{"compound": "InGaS3", "space_group": "P61", "system": "at 4.5 GPa", "method": "SCAN", "hole effective mass (harmonic mean over directions) [m₀]": 1.586}